Computed values

## near-interfacial V_O defect containing 2 added H atoms, a-Al₂O₃ on a-InGa₃Zn₂O₈, at a depth of 1.2 Å in amorphous Al₂O₃ from interface 1
DFT (r2SCAN) results
remark: one site in one model; one charge is only metastable; the glass itself may hold the carrier; includes a wider rearrangement of the stack; the same calculation in HSE06 missed its lab check
transition level above valence band of amorphous InGa3Zn2O8 (+1/0): 1.79 eV